{"compound": "DyPd2Sn", "space_group": "Fm-3m", "method": "DFT (PBE)", "density ρ [g/cm³]": 10.47, "ΔE vs. competing phases [meV/atom]": -19, "DOS at E_F [per eV per atom]": 0.51}
{"compound": "Bi2Cl3InTe3", "space_group": "R3", "method": "r²SCAN+rVV10", "density ρ [g/cm³]": 5.83, "ΔE vs. competing phases [meV/atom]": 24, "atomisation energy per atom [eV per atom]": 2.91}